Simulation summary

At the r2SCAN level, UMnNa$_2$N$_4$ (space group P2/m, #10) shows a formation energy of -0.8 eV per atom.

According to r2SCAN, AuPd$_4$Ti$_3$ (space group Pmma, #51) has an electrons per atom (filled shells, Ti 3d) of 2.8, a band centre from the Fermi level (filled shells, Ti 3d) of -1.97 eV, an electrons per atom (filled shells, Pd 4d) of 9.3, a band centre from the Fermi level (filled shells, Pd 4d) of -3.63 eV, an electrons per atom (filled shells, Au 5d) of 9.6 and a band centre from the Fermi level (filled shells, Au 5d) of -5.20 eV.